DFT results

| formula | space group | case | theory | remark | result |
|---|---|---|---|---|---|
| Hf3TiPd12 | P-3m1 | - | SevenNet-0 (machine-learned potential) | without LO-TO splitting | top optical phonon 197 cm⁻¹ |
| MgSiAsP | P1 | P1 order with 58% unlike pairs | MGGAC | - | mean electron mass 0.35 electron masses |
| BaPtHgGa<sub>2</sub> | I-4m2 | - | BLYP | - | volume 26 Å³ per atom |
| Hf<sub>2</sub>TiVO<sub>8</sub> | Pmm2 | at 4.5 GPa | HSE06 | - | largest spin moment on one atom 0.980 μB |
| Fe<sub>2</sub>CoAl<sub>2</sub>Ga<sub>2</sub> | Fmmm | -4.5% biaxial strain in the (001) plane, other dimensions held | r²SCAN | - | computed band gap 0.0 eV |
| VPd<sub>5</sub> | Cmmm | -1.6% biaxial strain in the (100) plane | PBEsol | - | density of states within about 0.2 eV of the Fermi level 1.003 states/eV per atom; spin polarisation near the Fermi level 21.61 %; largest spin moment on one atom 0.448 μB; energy relative to the unstrained cell 5.535 meV/atom; mean in-plane stress, positive in tension -4.056 GPa |
| NbMnC | P-62m | - | PET-OMat-S (machine-learned potential) | - | energy of formation -0.3 eV per atom |
| C<sub>16</sub>H<sub>12</sub>Se<sub>2</sub> | P2<sub>1</sub> | - | LDA | doubtful: it includes the strain energy of another functional's geometry | energy of formation 0.0 eV per atom |
| C<sub>18</sub>H<sub>4</sub>Cl<sub>4</sub>As<sub>4</sub>S<sub>4</sub> | P-1 | +3% uniaxial strain along [001] | PET-OMat-S+D3(BJ) (machine-learned potential) | - | volume 16 Å³ per atom |
| Cd<sub>2</sub>HgS<sub>3</sub> | Imm2 | - | r²SCAN | - | energy of formation -0.6 eV per atom |
| Bi4S3Te3 | Cm | +3% biaxial strain in the (0001) plane, other dimensions held | r2SCAN+D3(BJ) | - | mean electron mass 0.25 electron masses |
| Ti2NbRuN4 | P-6m2 | - | HSE03 | - | density of states within about 0.2 eV of the Fermi level 0.427 states/eV per atom |
| CoFe | Pmma | - | PBEsol | not the ground state | energy of formation 0.1 eV per atom |
| OsTlBr<sub>6</sub> | R-3m | +1.5% uniaxial strain along [11-20], other dimensions held | HSE06 | - | largest spin moment on one atom 2.124 μB |
| LaNiGa<sub>5</sub> | P4/mmm | - | PBEsol | - | density of states within about 0.2 eV of the Fermi level 0.413 states/eV per atom; shear modulus (Hill average) 50.63 GPa; Young's modulus (Hill average) 126.6 GPa; elastic constant C11 165.1 GPa; elastic constant C12 39.07 GPa; elastic constant C13 47.06 GPa |
| InAlPAs | P3m1 | - | r²SCAN | - | bulk modulus 71 GPa |